DFT results

C$_{8}$H$_{26}$Al$_{2}$N$_{4}$ (P$\bar{1}$, No. 2), at 1.5 GPa by vdW-DF -> direction-averaged hole mass m$_{h}$ (harmonic mean) 2.992 mₑ
Ge$_{2}$N$_{2}$O (Cmc2$_{1}$, No. 36), [100]–[010] shear strain: +2.25% by DFT-PBEsol -> direction-averaged hole mass m$_{h}$ (harmonic mean) 1.469 mₑ, strain energy per atom 0.908 meV per atom, shearing stress 0.914 GPa
C$_{16}$H$_{12}$Te$_{2}$ (P2$_{1}$, No. 4) by r²SCAN+D3(BJ) (remark: doubtful) -> direction-averaged hole mass m$_{h}$ (harmonic mean) 2.747 mₑ
C$_{16}$H$_{24}$B$_{2}$P$_{2}$ (P$\bar{1}$, No. 2) by HSE06+D3(BJ) (remark: doubtful) -> direction-averaged hole mass m$_{h}$ (harmonic mean) 2.219 mₑ
Y$_{2}$SSe$_{2}$ (C2/m, No. 12) by TASK -> direction-averaged hole mass m$_{h}$ (harmonic mean) 0.704 mₑ
ordered W$_{0.75}$Mo$_{0.25}$O$_{3}$ (I4mm, No. 107), at 9 GPa by mTASK (remark: doubtful) -> direction-averaged hole mass m$_{h}$ (harmonic mean) 1.497 mₑ
ZrSn$_{2}$S$_{6}$ (P$\bar{3}$1m, No. 162) by r²SCAN+rVV10 -> direction-averaged hole mass m$_{h}$ (harmonic mean) 0.770 mₑ
Be$_{2}$HgZn$_{2}$Se$_{5}$ (R3m, No. 160), +1.5% strain along [11$\bar{2}$0], no Poisson relaxation by DFT-PBEsol -> direction-averaged hole mass m$_{h}$ (harmonic mean) 0.346 mₑ, strain energy per atom 1.378 meV per atom, longitudinal stress in uniaxial tension (+) or compression (−) 1.466 GPa